Task: estimate the r²SCAN result for B2 AgLi.
Answer: ν (Hill average) 0.364

Task: estimate the r²SCAN result for rock-salt hafnium mononitride (Fm-3m).
Answer: ν (Hill average) 0.253, polycrystalline longitudinal sound velocity 6.065 km/s, transverse elastic wave velocity in the polycrystal 3.489 km/s and Θ_D (elastic) 509.8 K
As measured, it has a Poisson's ratio of 0.25 (cubic) and a Debye temperature of 291 K (NaCl type, 298 K, diffraction, X-ray Debye-Waller factors).